* HfZrO4 (Pc), Al on Hf's site next to La on Hf's site, an ordered alloy: PBE0 (remark: the host may rearrange around Al_Hf–La_Hf(0)) (0/2−) thermodynamic transition level above the valence band edge 1.98 eV
* monoclinic zirconium dioxide, gallium-germanium pair (Ga_{Zr}–Ge_{Zr}): HSE06 hybrid DFT (remark: the host may rearrange around Ga_Zr–Ge_Zr(+2); the host may rearrange around Ga_Zr(+2)) binding energy of the complex (energy released on pairing) for Fermi level at the host's own trapped hole's level 0.36 eV
* (102)-oriented Zn3BeTe4 surface (I-42m, tetragonal), terminated by Te over Zn3BeTe2: r2SCAN+rVV10 specific surface energy 0.5 J m-2
* α-quartz GeO2 (P3121), Al on Ge's site next to Y on Ge's site: PBE0 (remark: Al_Ge–Y_Ge can rearrange into a lower defect; Y_Ge can rearrange into a lower defect) binding energy of the complex (energy released on pairing) for (Al_{Ge}–Y_{Ge})^{0} formed from Al_{Ge}^{0} + Y_{Ge}^{0} 1.81 eV, binding energy of the complex (energy released on pairing) for (Al_{Ge}–Y_{Ge})^{-} formed from Al_{Ge}^{-} + Y_{Ge}^{0} 0.45 eV, binding energy of the complex (energy released on pairing) for (Al_{Ge}–Y_{Ge})^{2-} formed from Al_{Ge}^{-} + Y_{Ge}^{-} -0.84 eV
* HfRuIrGa (F-43m), (100) surface, ending in half a plane of RuIr over HfGa: r2SCAN meta-GGA mean of the two principal surface stresses (tension positive) 3.0 N/m
* ZnP2S6 (C2/c, monoclinic), substitutional dysprosium on the zinc site: r2SCAN with HSE06 band edges number of unpaired non-4f electrons (q = +1) 0.00, number of unpaired non-4f electrons (q = 0) 1, number of unpaired non-4f electrons (q = -1) 0.00
* (11-1)-oriented Ba2SrWO6 surface (C2/m, monoclinic), terminated by O over SrWO2, from the bulk band edges: HSE06 hybrid DFT E_vac − E_VBM 6.2 eV
* β-gallium(III) oxide (C2/m, monoclinic), hafnium-magnesium pair (Hf_{Ga}–Mg_{Ga}): r2SCAN meta-GGA (+/0) thermodynamic transition level above the valence band edge -0.08 eV
* Ba2YAlSe5 (P-1, triclinic), selenium vacancy defect, site 2i at 0.01 0.76 0.51: r2SCAN+rVV10 with HSE06 band edges (remark: further charges may be stable) no. of unpaired e⁻ (charge +2) 0.00, no. of unpaired e⁻ (charge +1) 1, no. of unpaired e⁻ (charge 0) 0.00
* Zn2WO4 (C2/c, monoclinic), interstitial hydrogen atom, in the growth that favours it most: r2SCAN with HSE06 band edges defect formation energy at mid-gap 0.86 eV
* PdPtTe4 (P2/m, monoclinic): r2SCAN+rVV10 cell volume per atom 25 Å³/atom
* (112)-oriented AgCu2PS4 surface (I-42m, tetragonal), terminated by 2 S over S, from the bulk band edges: r2SCAN meta-GGA E_vac − E_VBM 5.6 eV
* (210)-oriented CsBC3BrF9 surface (P213, cubic), terminated by F (out of CsBF2) over F (out of CF4), CF (out of C2F), F (out of 4 F), F, C, F (out of BF), B (out of BF), CsBr2F2, F, CF, 3 F (out of 4 F), C (out of C2F), CF3 (out of CF4), CsBF2, C2F2, CsBF (out of CsBF2) and CF4, from the bulk band edges: r2SCAN meta-GGA E_vac − E_VBM 8.0 eV
* anatase TiO2 (I41/amd), Al on Ti's site next to N on O's site: HSE06 hybrid DFT (remark: the host may rearrange around Al_Ti–N_O(0)) metastable (+/0) thermodynamic transition level above the valence band edge 3.19 eV, metastable (+/0) thermodynamic transition level below the conduction band edge 0.45 eV, metastable (0/−) thermodynamic transition level above the valence band edge 2.03 eV, metastable (0/−) thermodynamic transition level below the conduction band edge 1.61 eV
* (0001)-oriented Ca2Hf7O16 surface (R-3, rhombohedral), terminated by 3 O over 3 Hf: r2SCAN meta-GGA height of occupied surface states above the valence-band maximum (VBM) 0.24 eV, mean of the two principal surface stresses (tension positive) 5.7 N/m
* Li2Mg2P3O9N (P213), S on O's site, site 12b at 0.01 0.89 0.21: r2SCAN with HSE06 band edges (remark: further charges may be stable) emission FWHM at 300 K for electron capture in charge state +1 0.75 eV